DFT results

compound, space group, system, theory, remark, result
YIrSi3, I4mm, -, HSE12s, -, density of states N(E) averaged over approximately E_F ± 0.2 eV 0.225 states/eV per atom
tetragonal Ba3Ti2O6, I4/mmm, "(101)-oriented surface, 7.8 Å slab", HSE06, -, density of states N(E) averaged over approximately E_F ± 0.2 eV 0.442 states/eV per atom
tetragonal MgAgCu2, I-4m2, "(100)-oriented surface, 9.6 Å slab", PBEsol, -, density of states N(E) averaged over approximately E_F ± 0.2 eV 0.405 states/eV per atom
Ca4Ag2ZnGa, R-3m, "(11-20) surface, 7.7 Å film", r2SCAN, doubtful, density of states N(E) averaged over approximately E_F ± 0.2 eV 0.752 states/eV per atom
hexagonal Ni2Si (dinickel silicide), P-62m, "(10-10)-oriented surface, 22.1 Å slab", PBEsol, -, density of states N(E) averaged over approximately E_F ± 0.2 eV 0.456 states/eV per atom
tetragonal RhCo2Al3, P4/mmm, "(110)-oriented surface, 8.2 Å slab", BEEF-vdW, -, density of states N(E) averaged over approximately E_F ± 0.2 eV 0.571 states/eV per atom; spin polarisation in the vicinity of the Fermi level -15.37 %; maximum atom-resolved spin moment 0.307 μ_B
tetragonal La4Ag2O, I4/mmm, "(001)-oriented surface, 15.1 Å slab", HSEsol, -, density of states N(E) averaged over approximately E_F ± 0.2 eV 0.619 states/eV per atom
tetragonal Sc4ZrNi5, P4/mmm, -, HSE06, -, density of states N(E) averaged over approximately E_F ± 0.2 eV 0.553 states/eV per atom